We ran r2SCAN on RbK2AmV2O8 (P-3m1) and found that its average net Bader charge per Rb atom is 0.89 e, its average net Bader charge per K atom is 0.86 e, its average net Bader charge per Am atom is 2.17 e, its average net Bader charge per V atom is 2.23 e and its average net Bader charge per O atom is -1.16 e.

We ran r2SCAN on CaNiRuB2 (I-4m2, No. 119) and found that its average net Bader charge per Ca atom is 1.44 e, its average net Bader charge per Ni atom is -0.10 e, its average net Bader charge per Ru atom is -0.47 e and its average net Bader charge per B atom is -0.43 e.

We ran r2SCAN on La3Mn4Si4 (I-43m, No. 217) and found that its average net Bader charge per La atom is 1.41 e, its average net Bader charge per Mn atom is 0.26 e and its average net Bader charge per Si atom is -1.32 e.

We ran r2SCAN on Rh7IrPt4 (P-3m1, No. 164) and found that its average net Bader charge per Rh atom is 0.10 e, its average net Bader charge per Ir atom is -0.04 e and its average net Bader charge per Pt atom is -0.16 e.

We ran r2SCAN on Ca5LaTl6 (Cmmm) and found that its average net Bader charge per Ca atom is 1.33 e, its average net Bader charge per La atom is 1.30 e and its average net Bader charge per Tl atom is -1.33 e.

When CaMnMo2O8 (I-4m2, No. 119) is calculated with r2SCAN+U, the average net Bader charge per Ca atom is 1.65 e, the average net Bader charge per Mn atom is 1.65 e, the average net Bader charge per Mo atom is 2.74 e and the average net Bader charge per O atom is -1.10 e.

We ran r2SCAN on V2Pd4Au3 (C2/m, No. 12) and found that its average net Bader charge per V atom is 1.16 e, its average net Bader charge per Pd atom is -0.29 e and its average net Bader charge per Au atom is -0.39 e.

We ran r2SCAN on Fe13Ge3 (Pm-3m, No. 221) and found that its average net Bader charge per Fe atom is 0.09 e and its average net Bader charge per Ge atom is -0.40 e.

When KVO2(HPO4) (Pbca, No. 61) is calculated with r2SCAN, the average net Bader charge per K atom is 0.90 e, the average net Bader charge per V atom is 2.32 e, the average net Bader charge per H atom is 0.68 e, the average net Bader charge per P atom is 3.88 e and the average net Bader charge per O atom is -1.30 e.

When Li3Sr2Br7 (Cmc21, No. 36) is calculated with r2SCAN+rVV10, the average net Bader charge per Li atom is 0.91 e, the average net Bader charge per Sr atom is 1.60 e and the average net Bader charge per Br atom is -0.85 e.

When CoS2 (Pnma) is calculated with r2SCAN, the average net Bader charge per Co atom is 0.75 e and the average net Bader charge per S atom is -0.37 e.

When Ag6In2Al (C2/c) is calculated with r2SCAN, the average net Bader charge per Ag atom is -0.31 e, the average net Bader charge per In atom is 0.37 e and the average net Bader charge per Al atom is 1.12 e.

When Sc2ZrCo3 (P-3m1) is calculated with r2SCAN, the average net Bader charge per Sc atom is 1.45 e, the average net Bader charge per Zr atom is 1.32 e and the average net Bader charge per Co atom is -1.41 e.

We ran r2SCAN on BaIn2Ge2 (P-3m1, No. 164) and found that its average net Bader charge per Ba atom is 1.27 e, its average net Bader charge per In atom is 0.36 e and its average net Bader charge per Ge atom is -0.99 e.

When BaCuP2 (Cmcm, No. 63) is calculated with r2SCAN, the average net Bader charge per Ba atom is 1.30 e, the average net Bader charge per Cu atom is 0.21 e and the average net Bader charge per P atom is -0.76 e.

When Cs3Li2F6 (I4/mmm, No. 139) is calculated with r2SCAN, the average net Bader charge per Cs atom is 0.91 e, the average net Bader charge per Li atom is 0.92 e and the average net Bader charge per F atom is -0.76 e.

We ran r2SCAN on Pd6CuIn5 (Immm, No. 71) and found that its average net Bader charge per Pd atom is -0.57 e, its average net Bader charge per Cu atom is 0.19 e and its average net Bader charge per In atom is 0.65 e.

When CoAl2O4 (cobalt aluminate) (P3m1, No. 156) is calculated with r2SCAN+U, the average net Bader charge per Co atom is 1.36 e, the average net Bader charge per Al atom is 2.58 e and the average net Bader charge per O atom is -1.63 e.

When gamma′-trinickel aluminide (Pm-3m, No. 221) is calculated with r2SCAN, the average net Bader charge per Ni atom is -0.68 e and the average net Bader charge per Al atom is 2.05 e.

We ran r2SCAN+U on PbBiPuO6 (P-31c, No. 163) and found that its average net Bader charge per Pb atom is 1.54 e, its average net Bader charge per Bi atom is 2.01 e, its average net Bader charge per Pu atom is 2.71 e and its average net Bader charge per O atom is -1.04 e.

We ran r2SCAN on PtCuAl2 (Fm-3m, No. 225) and found that its average net Bader charge per Pt atom is -3.42 e, its average net Bader charge per Cu atom is -0.55 e and its average net Bader charge per Al atom is 1.99 e.

When K3PbIrO6 (R-3c, No. 167) is calculated with r2SCAN, the average net Bader charge per K atom is 0.86 e, the average net Bader charge per Pb atom is 1.74 e, the average net Bader charge per Ir atom is 2.06 e and the average net Bader charge per O atom is -1.06 e.

We ran r2SCAN on Sc3Mg2Ru (P4/mmm, No. 123) and found that its average net Bader charge per Sc atom is 1.16 e, its average net Bader charge per Mg atom is -0.40 e and its average net Bader charge per Ru atom is -2.68 e.

We ran r2SCAN+U on Na2Mn2CrO6 (C2, No. 5) and found that its average net Bader charge per Na atom is 0.88 e, its average net Bader charge per Mn atom is 1.88 e, its average net Bader charge per Cr atom is 1.84 e and its average net Bader charge per O atom is -1.23 e.

When LaMnGe3 (P63/mmc, No. 194) is calculated with r2SCAN, the average net Bader charge per La atom is 1.51 e, the average net Bader charge per Mn atom is 0.58 e and the average net Bader charge per Ge atom is -0.70 e.

When RaZnO2 (P3121, No. 152) is calculated with r2SCAN, the average net Bader charge per Ra atom is 1.58 e, the average net Bader charge per Zn atom is 1.21 e and the average net Bader charge per O atom is -1.39 e.

When LiInZrSe3 (Cmcm) is calculated with r2SCAN, the average net Bader charge per Li atom is 0.87 e, the average net Bader charge per In atom is 0.67 e, the average net Bader charge per Zr atom is 2.04 e and the average net Bader charge per Se atom is -1.20 e.

We ran r2SCAN on CaAu2GaAl (I-4m2, No. 119) and found that its average net Bader charge per Ca atom is 1.46 e, its average net Bader charge per Au atom is -1.75 e, its average net Bader charge per Ga atom is 0.36 e and its average net Bader charge per Al atom is 1.68 e.

We ran r2SCAN on Pt4AlSi3 (Pm, No. 6) and found that its average net Bader charge per Pt atom is -1.40 e, its average net Bader charge per Al atom is 2.16 e and its average net Bader charge per Si atom is 1.15 e.

When Rb6Sn3Cl14 (P3, No. 143) is calculated with r2SCAN+rVV10, the average net Bader charge per Rb atom is 0.87 e, the average net Bader charge per Sn atom is 1.57 e and the average net Bader charge per Cl atom is -0.71 e.

We ran r2SCAN on Ba2NiGa7 (P-4m2) and found that its average net Bader charge per Ba atom is 1.20 e, its average net Bader charge per Ni atom is -0.41 e and its average net Bader charge per Ga atom is -0.28 e.

When Pb2MnSbO8 (C2/m, No. 12) is calculated with r2SCAN, the average net Bader charge per Pb atom is 2.21 e, the average net Bader charge per Mn atom is 1.88 e, the average net Bader charge per Sb atom is 3.06 e and the average net Bader charge per O atom is -1.17 e.